Computed values

* Ga3InAs3Sb (Pm, no. 6): vdW-DF2 calculated gap between filled and empty levels 0.000 eV
* SrInP (P4/nmm), (110) surface, 9.1 Å film: hybrid DFT (HSE06) (remark: doubtful: it includes the strain energy of another functional's geometry) surface energy 0.37 J/m²